Simulation summary

Cd-site Au (AuCd) in LiCd2GaS4 (I-42m) (1 in every 8 substituted) was studied in r²SCAN, where its length of lattice vector a equals 5.691 Å, its c-axis length equals 11.12 Å and its relative change in volume per atom equals -0.978 %.

Within r²SCAN, Ni2AlB2 (P2/m) is found to have a length of lattice vector a of 2.957 Å, a unit cell dimension b of 2.819 Å, a c-axis length of 5.674 Å, a density of 6.035 g/cm3, a mean nearest-neighbor separation of 2.012 Å and an average distance d_avg from Ni to the 6 nearest atoms of 2.166 Å.

Nb-site Ir (IrNb) in KNbO3 (potassium niobate) (Pm) (1 in every 6 substituted) was studied in GGA-PBEsol, where its length of lattice vector a equals 3.968 Å, its unit cell dimension b equals 3.967 Å, its c-axis length equals 3.968 Å, its average of the 6 shortest interatomic distances from the doping site equals 1.958 Å and its relative change in volume per atom equals -2.545 %.

Bi-site Sb (SbBi) in Ag2SnBiTe4 (P2/m) (1 in every 4 substituted) was studied in r²SCAN, where its length of lattice vector a equals 7.440 Å, its unit cell dimension b equals 4.331 Å, its c-axis length equals 7.529 Å, its average of the 6 shortest interatomic distances from the doping site equals 3.083 Å and its relative change in volume per atom equals -0.561 %.

Within r²SCAN, Pd2Ag7 (P-62m) is found to have a length of lattice vector a of 7.868 Å and a c-axis length of 2.831 Å.

Ga2Ge2O7 (C2/m) was studied in r²SCAN, where its length of lattice vector a equals 6.118 Å, its unit cell dimension b equals 8.450 Å and its c-axis length equals 4.888 Å.

Co-site Cu (CuCo) in NbRuCo4 (F-43m) (1 in every 16 substituted) was studied in r²SCAN, where its length of lattice vector a equals 6.670 Å, its average of the 6 shortest interatomic distances from the doping site equals 2.382 Å and its relative change in volume per atom equals 0.279 %.

Ir-site Mn (MnIr) (14-fold site) in MgTi2CrIr2Al2 (P-4m2) (1 in every 8 substituted) was studied in GGA-PBEsol, where its length of lattice vector a equals 4.303 Å, its c-axis length equals 6.133 Å, its average of the 14 shortest interatomic distances from the doping site equals 2.813 Å and its relative change in volume per atom equals -0.405 %.

Within GGA-PBEsol, RuIr2Co (Cm) is found to have a length of lattice vector a of 9.607 Å, a unit cell dimension b of 2.683 Å, a c-axis length of 4.593 Å, a density of 17.34 g/cm3, a mean nearest-neighbor separation of 2.598 Å and a cell angle beta (conventional cell) of 118.3 degrees.

NbMo2SSe5 (Cm) was studied in r2SCAN+D3(BJ), where its length of lattice vector a equals 17.38 Å, its unit cell dimension b equals 3.346 Å, its c-axis length equals 6.595 Å, its density equals 6.437 g/cm3, its mean nearest-neighbor separation equals 2.494 Å and its cell angle beta (conventional cell) equals 106.8 degrees.

Pb2SnS3 (Imm2) was studied in HSE, where its length of lattice vector a equals 4.168 Å, its unit cell dimension b equals 17.77 Å, its c-axis length equals 4.246 Å, its density equals 6.647 g/cm3, its mean nearest-neighbor separation equals 2.861 Å and its shortest interatomic distance equals 2.729 Å.

Within r²SCAN, Al-site Hg (HgAl) (next to 9 Al and 3 Cu) in Ag3Cu2Al3 (R3m) (1 in every 12 substituted) is found to have a length of lattice vector a of 2.866 Å, an average of the 12 shortest interatomic distances from the doping site of 2.820 Å and a relative change in volume per atom of 1.422 %.